Calculated properties

* Al₂CuLiO₄ (I-4): DFT (r2SCAN) net magnetic moment 0.00 μB per atom
* Ni₆WTi (P4/mmm): DFT (r2SCAN) net magnetic moment 0.00 μB per atom
* ZrSI (Pmmn): r2SCAN+rVV10 net magnetic moment 0.00 μB per atom
* Ir₃Lu₂B₆ (Cmmm): DFT (r2SCAN) net magnetic moment 0.00 μB per atom
* CoCO3 (R-3c): DFT (r2SCAN) net magnetic moment 0.00 μB per atom
* YNi3P2 (Pmmn): DFT (r2SCAN) net magnetic moment 0.00 μB per atom
* Hg₈MoAs₇P₈ (P1): DFT (r2SCAN) net magnetic moment 0.00 μB per atom
* CoSi₃₁B₁₆P₁₆ (C2): DFT (r2SCAN) (remark: the magnetic order is undecided) net magnetic moment 0.02 μB per atom
* Bi₄Cs₂Se₇ (P2₁/m): DFT (r2SCAN) net magnetic moment 0.00 μB per atom
* SnNiCu₂O₄ (P2/m): DFT (r2SCAN) net magnetic moment 0.00 μB per atom
* TaErSi (P4/nmm): DFT (PBEsol) (remark: 4f moments left out; the magnetic order is undecided) net magnetic moment 0.14 μB per atom
* GaInSeS₂ (Cmc2₁): hybrid DFT (HSE06) net magnetic moment 0.00 μB per atom
* Mn6RhPt (P4/mmm): DFT (r2SCAN) net magnetic moment 0.89 μB per atom
* Ca₄Ni₃C₃N₂ (C2/m): DFT (r2SCAN) net magnetic moment 0.00 μB per atom
* La2PdGe (P21/m): DFT (r2SCAN) net magnetic moment 0.00 μB per atom
* Pb4Zr3TiO12 (I4mm): DFT (r2SCAN) net magnetic moment 0.00 μB per atom
* CsCl-type AlRu: DFT (r2SCAN) net magnetic moment 0.00 μB per atom
* Ti₅Fe₁₁O₂₄ (P1): DFT (r2SCAN) (remark: the magnetic order is undecided) net magnetic moment 0.30 μB per atom
* Al₁₆Pd₇Hf₆ (Fm-3m): DFT (r2SCAN) net magnetic moment 0.00 μB per atom
* Cd2TeO5 (P21/c): DFT (r2SCAN) net magnetic moment 0.00 μB per atom
* HfMgSc₂ (Pmmn): DFT (r2SCAN) net magnetic moment 0.53 μB per atom
* Zr₄ScN₄ (C2/m): DFT (r2SCAN) net magnetic moment 0.00 μB per atom
* Li2PtO2 (Immm): DFT (r2SCAN) net magnetic moment 0.00 μB per atom
* Sc₂CaSe₄ (Fd-3m): r2SCAN+rVV10 net magnetic moment 0.00 μB per atom
* AlPt₅Mn₂ (P4/mmm): DFT (r2SCAN) net magnetic moment 0.03 μB per atom
* BiLiTe₂ (R-3m): r2SCAN+rVV10 net magnetic moment 0.00 μB per atom
* K₂B₄O₇ (P-1): DFT (r2SCAN) net magnetic moment 0.00 μB per atom
* Pt₂AgSe₃ (P-3m1): r2SCAN+rVV10 net magnetic moment 0.00 μB per atom
* TiNb2C2 (C2/c): DFT (r2SCAN) net magnetic moment 0.00 μB per atom
* Sc₄Si₂N (I4/mmm): DFT (r2SCAN) (remark: the magnetic order is undecided) net magnetic moment 0.10 μB per atom
* ZnAuLaAs₂ (P3m1): r2SCAN+rVV10 net magnetic moment 0.00 μB per atom
* MgLa₂O₂Se₂ (Ibam): DFT (r2SCAN) net magnetic moment 0.00 μB per atom